Crystal	System	Theory	Remark	Mo 3d5/2 binding energy (referenced to the Fermi level, calibrated to one measured line) [eV]	ΔBE(Mo 3d5/2) vs. the substrate peak [eV]
bare Mo(110) surface	surface Mo atom (bonded to 10 Mo, and to Si of the adsorbate; level with the adsorbate-free surface's top heavy atom) beside the adsorbed product of the step SiMe3(NMe2) → SiMe3* + NMe2*, 0.89 nm⁻² coverage	RPBE ΔSCF on r2SCAN+rVV10 geometries	its lab check passed, but had no case like this; the product may have lower forms	227.58	-0.32